DFT results

Q: What does transition-state theory on rev-vdW-DF2//r2SCAN+rVV10 give for the reaction [C2H3O2]* + Ti(NMe2)4 → NMe2* + [C2H3O2]Ti(NMe2)3* (Ti(NMe2)4 = tetrakis(dimethylamido)titanium) at a full inhibitor layer of acetic acid (bound by AcOH → C2H3O2* + ½ H2; 7.6 per nm²) on pristine Ru(0001) (1.57 nm² supercell, gas pressure 10 Pa) (remark: not checked against measurements; a surface atom is drawn up, over an unknown barrier; from a constrained structure, not a true saddle; its electronic state is in doubt; the final products' energy is unknown; with estimated vibrations)?
A: The log10 of the site-normalised net rate (s⁻¹) at 150 °C, parallel reactions not considered is -76.1, the log10 of the site-normalised net rate (s⁻¹) at 250 °C, parallel reactions not considered is -62.9 and the log10 of the site-normalised net rate (s⁻¹) at 350 °C, parallel reactions not considered is -53.9.

Task: estimate the transition-state theory on optB88-vdW//r2SCAN+rVV10 result for the reaction O-[C3H9Si]* + MoCl5 → O-MoCl4* + [C3H9Si]Cl at a full inhibitor layer of (dimethylamino)trimethylsilane (bound by SiMe3(NMe2) + H* → SiC3H9* + C2H7N; 2.7 per nm²), less one molecule per cell, on a-WO₃ surface (4.1 OH nm⁻²) representing the native oxide of tungsten (1.46 nm² supercell, gas pressure 10 Pa) (remark: not checked against measurements; an unconfirmed saddle; one patch of a glass that a learned potential made; other bonds change too; with estimated vibrations).
Answer: log10 of the site-normalised net rate (s⁻¹) at 250 °C, parallel reactions not considered -17.2, log10 of the site-normalised net rate (s⁻¹) at 400 °C, parallel reactions not considered -13.5 and log10 of the site-normalised net rate (s⁻¹) at 550 °C, parallel reactions not considered -11.0

Q: What does transition-state theory on optB88-vdW//r2SCAN+rVV10 give for the reaction Ru(chd)(CO)3 → Ru(chd)(CO)2* + CO (Ru(chd)(CO)3 = tricarbonyl(1,3-cyclohexadiene)ruthenium) at a full inhibitor layer of butanal (bound by butanal → C4H8O*; 0.9 per nm²) on a-Si₃N₄ with an areal density of 4.3 per nm² for NH₂ and 4.3 per nm² for NH (1.16 nm² supercell, gas pressure 10 Pa) (remark: not checked against measurements; an unconfirmed saddle; its edge-sharing tetrahedra may be unusually reactive; one patch of a glass that a learned potential made; the slab has a lower form; with estimated vibrations)?
A: The log10 of the site-normalised net rate (s⁻¹) at 150 °C, parallel reactions not considered is -7.9, the log10 of the site-normalised net rate (s⁻¹) at 250 °C, parallel reactions not considered is -6.6 and the log10 of the site-normalised net rate (s⁻¹) at 350 °C, parallel reactions not considered is -5.7.

Task: estimate the transition-state theory on optB88-vdW//r2SCAN+rVV10 result for the reaction [C4H7O]* + Ru(chd)(CO)3 → [C4H7O]Ru(chd)(CO)2* + CO (Ru(chd)(CO)3 = tricarbonyl(1,3-cyclohexadiene)ruthenium) at a full inhibitor layer of butanal (bound by butanal → C4H7O* + ½ H2; 5.6 per nm²) on bare (100) face of TiN (1.78 nm² supercell, gas pressure 10 Pa) (remark: not checked against measurements; from a constrained structure, not a true saddle; its electronic state is in doubt; the final products' energy is unknown; with estimated vibrations).
Answer: log10 of the site-normalised net rate (s⁻¹) at 150 °C, parallel reactions not considered -51.2, log10 of the site-normalised net rate (s⁻¹) at 250 °C, parallel reactions not considered -41.9 and log10 of the site-normalised net rate (s⁻¹) at 350 °C, parallel reactions not considered -35.6

Task: estimate the transition-state theory on rev-vdW-DF2//r2SCAN+rVV10 result for the reaction Mo(C6H6)(C6H6·H)* + H2 → Mo(C6H6·H)(H2)* + C6H6 (with further changes of bonds, with the co-reactant's H-H bond parted) on amorphous SiO2 with 4.1 OH per nm², carrying the product of O-H* + Mo(C6H6)2 → O-Mo(C6H6)(C6H6·H)* (1.45 nm² supercell, gas pressure 10 Pa) (remark: not checked against measurements; a lower path may exist; from a constrained structure, not a true saddle; one patch of a glass that a learned potential made; other bonds change too; the precursor's own reaction is doubtful; the slab has a lower form; with estimated vibrations).
Answer: log10 of the site-normalised net rate (s⁻¹) at 150 °C, parallel reactions not considered -10.8, log10 of the site-normalised net rate (s⁻¹) at 250 °C, parallel reactions not considered -8.0, log10 of the site-normalised net rate (s⁻¹) at 350 °C, parallel reactions not considered -6.2 and log10 of the site-normalised net rate (s⁻¹) at 450 °C, parallel reactions not considered -4.8

Q: What does transition-state theory on rev-vdW-DF2//r2SCAN+rVV10 give for the reaction O-H* + Ru(cymene)(chd) → O-Ru(chd)(cymene·H)* (Ru(cymene)(chd) = (1,3-cyclohexadiene)(p-cymene)ruthenium) on a-TiO₂ with a surface OH coverage of 4.1 per nm² (1.46 nm² supercell, gas pressure 10 Pa) (remark: this method missed its lab check on sticking probabilities; a lower path may exist; one patch of a glass that a learned potential made; the product can fall back, so it assumes a further step that takes 1 s; with estimated vibrations)?
A: The log10 of the site-normalised net rate (s⁻¹) at 150 °C, parallel reactions not considered is -8.7, the log10 of the site-normalised net rate (s⁻¹) at 250 °C, parallel reactions not considered is -10.2, the log10 of the site-normalised net rate (s⁻¹) at 350 °C, parallel reactions not considered is -11.1 and the log10 of the site-normalised net rate (s⁻¹) at 450 °C, parallel reactions not considered is -11.8.

Q: What does transition-state theory on rev-vdW-DF2//r2SCAN+rVV10 give for the reaction Ru(EtCp)2 → C14H17Ru* + H* (by C-H scission; Ru(EtCp)2 = bis(ethylcyclopentadienyl)ruthenium) at a full inhibitor layer of butylamine (bound by BuNH2 → C4H10N* + ½ H2; 6.1 per nm²) on pristine Cu(111) (1.48 nm² supercell, gas pressure 10 Pa) (remark: not checked against measurements; a surface atom is drawn up, over an unknown barrier; an inhibitor lifts off the surface, over an unknown barrier; from a constrained structure, not a true saddle; includes a rearrangement of the surface; the final products' energy is unknown; with estimated vibrations)?
A: The log10 of the site-normalised net rate (s⁻¹) at 150 °C, parallel reactions not considered is -30.1, the log10 of the site-normalised net rate (s⁻¹) at 250 °C, parallel reactions not considered is -24.4 and the log10 of the site-normalised net rate (s⁻¹) at 350 °C, parallel reactions not considered is -20.6.

Q: What does transition-state theory on rev-vdW-DF2//r2SCAN+rVV10 give for the reaction Mo(NtBu)2(NMe2)2 → Mo(NtBu)(NMe2)2* + NtBu* (Mo(NtBu)2(NMe2)2 = bis(tert-butylimido)bis(dimethylamido)molybdenum) on clean TiSi₂(001) with the C54 structure (1.57 nm² supercell, gas pressure 10 Pa) (remark: this method missed its lab check on sticking probabilities; a lower path may exist; includes a rearrangement of the surface; other bonds change too; the adsorbed molecule has a nearly broken bond; the slab has a lower form; with estimated vibrations)?
A: The log10 of the site-normalised net rate (s⁻¹) at 150 °C, parallel reactions not considered is 4.2, the log10 of the site-normalised net rate (s⁻¹) at 250 °C, parallel reactions not considered is 4.1, the log10 of the site-normalised net rate (s⁻¹) at 350 °C, parallel reactions not considered is 4.1 and the log10 of the site-normalised net rate (s⁻¹) at 450 °C, parallel reactions not considered is 4.0.

Task: estimate the transition-state theory on optB88-vdW//r2SCAN+rVV10 result for the reaction NMe3 → C3H8N* + H* (by C-H scission; NMe3 = trimethylamine) on pristine Mo(110) (1.12 nm² supercell, gas pressure 10 Pa) (remark: r2SCAN+rVV10 missed its lab check on sticking probabilities; assumes that the H is carried off).
Answer: log10 of the site-normalised net rate (s⁻¹) at 150 °C, parallel reactions not considered 4.5, log10 of the site-normalised net rate (s⁻¹) at 250 °C, parallel reactions not considered 4.5, log10 of the site-normalised net rate (s⁻¹) at 350 °C, parallel reactions not considered 4.4 and log10 of the site-normalised net rate (s⁻¹) at 450 °C, parallel reactions not considered 4.1

Task: estimate the transition-state theory on optB88-vdW//r2SCAN+rVV10 result for the reaction Hf(NEtMe)4 → HfC12H32N4(H)* (in which the surface's O-H bond parts, with what it took from the surface in brackets; Hf(NEtMe)4 = tetrakis(ethylmethylamido)hafnium) at a full inhibitor layer of bis(dimethylamino)dimethylsilane (bound by SiMe2(NMe2)2 + H* → SiC4H12N* + C2H7N; 1.7 per nm²), less one molecule per cell, on a-HfO₂ with a surface OH coverage of 6.7 per nm² (1.19 nm² supercell, gas pressure 10 Pa) (remark: not checked against measurements; a product has no bond to the surface, and might desorb; crowded by its periodic images; one patch of a glass that a learned potential made; the product can fall back, so it assumes a further step that takes 1 s; with estimated vibrations).
Answer: log10 of the site-normalised net rate (s⁻¹) at 150 °C, parallel reactions not considered -2.2, log10 of the site-normalised net rate (s⁻¹) at 250 °C, parallel reactions not considered -2.6 and log10 of the site-normalised net rate (s⁻¹) at 350 °C, parallel reactions not considered -5.1

Task: estimate the transition-state theory on optB88-vdW//r2SCAN+rVV10 result for the reaction Hf(MeCp)2Me(OMe) → Hf(MeCp)2(OMe)* + Me* (Hf(MeCp)2Me(OMe) = methoxo(methyl)bis(methylcyclopentadienyl)hafnium) at a full inhibitor layer of ethanol (bound by EtOH → C2H5O* + ½ H2; 6.7 per nm²) on pristine W(110) (1.48 nm² supercell, gas pressure 10 Pa) (remark: not checked against measurements; a product has no bond to the surface, and might desorb; an unconfirmed saddle; the inhibitors move aside, over an unknown barrier; with estimated vibrations).
Answer: log10 of the site-normalised net rate (s⁻¹) at 150 °C, parallel reactions not considered -26.9, log10 of the site-normalised net rate (s⁻¹) at 250 °C, parallel reactions not considered -22.7 and log10 of the site-normalised net rate (s⁻¹) at 350 °C, parallel reactions not considered -20.1

Q: What does transition-state theory on r2SCAN+rVV10 give for the reaction Si-H* + BCl3 → Si-BCl2* + HCl on H–Si(110) (every top-layer Si singly H-terminated) (1.25 nm² supercell, gas pressure 10 Pa) (remark: this method missed its lab check on sticking probabilities; with estimated vibrations)?
A: The log10 of the site-normalised net rate (s⁻¹) at 150 °C, parallel reactions not considered is -19.8, the log10 of the site-normalised net rate (s⁻¹) at 250 °C, parallel reactions not considered is -16.0, the log10 of the site-normalised net rate (s⁻¹) at 350 °C, parallel reactions not considered is -13.3 and the log10 of the site-normalised net rate (s⁻¹) at 450 °C, parallel reactions not considered is -11.4.

Task: estimate the transition-state theory on r2SCAN+rVV10 result for the reaction Hf(NMe2)4 → C8H23HfN4* + H* (by C-H scission; Hf(NMe2)4 = tetrakis(dimethylamido)hafnium) at a full inhibitor layer of acetic acid (bound by AcOH + OH* → C2H3O2* + H2O; 3.8 per nm²) on non-crystalline RuO₂ skin on Ru(0001) carrying 3.8 OH groups per nm² (native oxide of ruthenium, modelled) (1.57 nm² supercell, gas pressure 10 Pa) (remark: not checked against measurements; a product has no bond to the surface, and might desorb; one patch of a glass that a learned potential made; the product can fall back, so it assumes a further step that takes 1 s; with estimated vibrations).
Answer: log10 of the site-normalised net rate (s⁻¹) at 150 °C, parallel reactions not considered -7.8, log10 of the site-normalised net rate (s⁻¹) at 250 °C, parallel reactions not considered -9.8 and log10 of the site-normalised net rate (s⁻¹) at 350 °C, parallel reactions not considered -11.2

Q: What does transition-state theory on rev-vdW-DF2//r2SCAN+rVV10 give for the reaction Ru(acac)2(CO)2 → Ru(acac)2(CO)* + CO (Ru(acac)2(CO)2 = bis(acetylacetonato)dicarbonylruthenium) on amorphous MoO₃, OH coverage 4.1 nm⁻² (native MoOx model) (1.46 nm² supercell, gas pressure 10 Pa) (remark: this method missed its lab check on sticking probabilities; an upper limit; from a constrained structure, not a true saddle; its electronic state is in doubt; one patch of a glass that a learned potential made; with estimated vibrations)?
A: The log10 of the site-normalised net rate (s⁻¹) at 150 °C, parallel reactions not considered is -15.8, the log10 of the site-normalised net rate (s⁻¹) at 250 °C, parallel reactions not considered is -13.7, the log10 of the site-normalised net rate (s⁻¹) at 350 °C, parallel reactions not considered is -12.2 and the log10 of the site-normalised net rate (s⁻¹) at 450 °C, parallel reactions not considered is -11.1.

Task: estimate the transition-state theory on r2SCAN+rVV10 result for the reaction Ru(tmm)(CO)3 → Ru(tmm)(CO)2* + CO* (Ru(tmm)(CO)3 = tricarbonyl(trimethylenemethane)ruthenium) at a full inhibitor layer of acetylacetone (enol) (bound by Hacac → C5H7O2* + ½ H2; 2.4 per nm²), less one molecule per cell, on bare Pt(111) (1.67 nm² cell, gas at 10 Pa) (remark: not checked against measurements; the product can fall back, so it assumes a further step that takes 1 s; with estimated vibrations).
Answer: log10 of the site-normalised net rate (s⁻¹) at 150 °C, parallel reactions not considered -1.3, log10 of the site-normalised net rate (s⁻¹) at 250 °C, parallel reactions not considered -0.8 and log10 of the site-normalised net rate (s⁻¹) at 350 °C, parallel reactions not considered -0.4

Task: estimate the transition-state theory on optB88-vdW//r2SCAN+rVV10 result for the reaction O-H* + MoCl5 → O-MoCl4* + HCl at a full inhibitor layer of benzotriazole (bound by benzotriazole + OH* → C6H4N3* + H2O; 3.6 per nm²), less one molecule per cell, on amorphous Al2O3 with 7.2 OH per nm² (1.11 nm² cell, gas at 10 Pa) (remark: not checked against measurements; from a constrained structure, not a true saddle; one patch of a glass that a learned potential made; the slab has a lower form; the true top may be higher; with estimated vibrations).
Answer: log10 of the site-normalised net rate (s⁻¹) at 250 °C, parallel reactions not considered 1.6, log10 of the site-normalised net rate (s⁻¹) at 400 °C, parallel reactions not considered 1.2 and log10 of the site-normalised net rate (s⁻¹) at 550 °C, parallel reactions not considered 0.6

Task: estimate the transition-state theory on r2SCAN+rVV10 result for the reaction RuO3(OH)* + H2 → (RuO3(OH)·H2)* (with its H-H bond parted) on hydroxylated monoclinic ZrO2(-111), with 4.5 bridging OH per nm², carrying the product of O-H* + RuO4 → O-RuO3(OH)* (1.33 nm² supercell, gas pressure 10 Pa) (remark: not checked against measurements).
Answer: log10 of the site-normalised net rate (s⁻¹) at 150 °C, parallel reactions not considered 1.5, log10 of the site-normalised net rate (s⁻¹) at 250 °C, parallel reactions not considered 1.7, log10 of the site-normalised net rate (s⁻¹) at 350 °C, parallel reactions not considered 1.9 and log10 of the site-normalised net rate (s⁻¹) at 450 °C, parallel reactions not considered 2.0

Task: estimate the transition-state theory on rev-vdW-DF2//r2SCAN+rVV10 result for the reaction Ru(EtCp)2 → C14H17Ru* + H* (by C-H scission; Ru(EtCp)2 = bis(ethylcyclopentadienyl)ruthenium) at a full inhibitor layer of butanethiol (bound by BuSH → C4H9S* + ½ H2; 6.1 per nm²), less one molecule per cell, on pristine Co(0001) (1.47 nm² supercell, gas pressure 10 Pa) (remark: not checked against measurements; an unconfirmed saddle; assumes that the H is carried off; with estimated vibrations).
Answer: log10 of the site-normalised net rate (s⁻¹) at 150 °C, parallel reactions not considered -14.2, log10 of the site-normalised net rate (s⁻¹) at 250 °C, parallel reactions not considered -11.8 and log10 of the site-normalised net rate (s⁻¹) at 350 °C, parallel reactions not considered -10.1